Simulation summary

formula; space group; case; theory; remark; result
cubic Y2O3; Ia-3; Ca on Y's site next to Ge on Y's site, charge +1, spin 1/2, on the Y site with 6 O at a mean 2.28 Å and the Y site with 6 O at a mean 2.28 Å, about C1 symmetry, nucleus: Ca with 6 O at 2.32 to 2.60 Å, part of the defect, 2.38 Å from the atom with the most spin; r2SCAN on HSE06 geometries; -; "calcium-43 NQCC -4.35 MHz; Voronoi spin population of the atom -0.004 electrons"
4H-CSi; -; defect pair of a C-on-Si antisite and a substitutional F impurity at the C site, on the hexagonal site of Si and the quasi-cubic site of C, net spin 0 μB at charge +3 and 1 μB at charge +2, in a metastable form at charge +3; hybrid DFT (HSE06); -; "configuration-coordinate difference ΔQ between the q = +3 and q = +2 equilibrium geometries 0.61 amu^½ Å; maximum atomic displacement between charge states +3 and +2 0.06 Å"
interstitial O in a non-crystalline In-Ga-Zn mixed oxide (In:Ga:Zn = 2:1:2 by moles of metal); -; at a site where it rests at charge 0 as a peroxide ion, with O bonded to Zn at 2.10 Å, In at 2.20 Å, In at 2.23 Å, and O bonded to In at 2.30 Å, In at 2.41 Å, In at 2.44 Å; DFT (r2SCAN); "a learned potential made the glass; not checked against measurements, and a related check on crystals missed; one site in one model"; transition level (0/2-) above Ev 0.55 eV
wurtzite AlN; P63mc; Be on Al's site next to Sc on Al's site, charge +1, spin 1, about C1 symmetry, nucleus: Al with 4 N at 1.87 to 1.89 Å, 1.89 Å from the atom with the most spin; hybrid DFT (HSE06); -; "aluminum-27 nuclear quadrupole coupling eQV_zz/h 4.75 MHz; quadrupole asymmetry parameter 0.26; Voronoi spin population of the atom -0.002 electrons; integrated s spin density inside the atomic PAW sphere -0.003 electrons; p contribution to the site's PAW-sphere spin magnetisation -0.005 electrons; integrated d spin density inside the atomic PAW sphere 0.004 electrons"
rutile GeO2; -; substitutional vanadium impurity at the Ge site, charge -1, spin 1, about D2h symmetry, nucleus: O with 3 Ge at 1.86 to 1.93 Å, 3.46 Å from the atom with the most spin, mean of 4 alike; PBEsol on HSE06 geometries; -; "¹⁷O Fermi contact term -3.72 MHz; ¹⁷O anisotropic HFCC A_aniso (A∥ = A_iso + 2A_aniso) -0.25 MHz; ¹⁷O CQ 7.74 MHz; Voronoi spin population of the atom 0.004 electrons"
gas-phase ligand-exchange reaction WO2(CH3)Cl + Al(CH3)3 → WO2(CH3)2 + Al(CH3)2Cl; -; -; transition-state theory with Eckart tunneling on PW6B95-D3(BJ)//ωB97X-D3(BJ); "not checked against measurements; overstated, as the saddle lies below the reactants; the pair may be trapped as a complex"; "log10(k∞/cm³ molecule⁻¹ s⁻¹) at 100 °C -9.6; log10(k∞/cm³ molecule⁻¹ s⁻¹) at 200 °C -10.5; log10(k∞/cm³ molecule⁻¹ s⁻¹) at 300 °C -11.4; log10(k∞/cm³ molecule⁻¹ s⁻¹) at 400 °C -12.0"
V_O near the Al2O3/InAs(001) interface (In-terminated InAs); -; 0.4 Å into the amorphous Al2O3 from interface 1, the upper cation-terminated (001) face of InAs against Al2O3, total charge 0, reaction: the O vacancy + H2 → 2 H on its cations; DFT (r2SCAN); "one path at one site in one model; the H2 is bound to the site; an end point may not be fully relaxed; may include a change elsewhere in the stack; the path dips below its start; the reactants have a lower arrangement; not checked against measurements"; "forward activation energy 0.04 eV; reaction energy, ΔE -0.87 eV"
reaction NiCp(NO)* → Ni(NO)* + (Cp)* on Ni(111); -; -; harmonic transition-state theory on r2SCAN+rVV10//rev-vdW-DF2; "the same calculation in rev-vdW-DF2 missed its lab check on barriers; only an estimate, as no saddle converged"; "log10 of the forward rate coefficient in s⁻¹ at 200 °C 5.0; log10 of the forward rate coefficient in s⁻¹ at 300 °C 6.3; log10 of the forward rate coefficient in s⁻¹ at 400 °C 7.1; log10 of the reaction probability per gas-surface collision at 300 °C 0.0"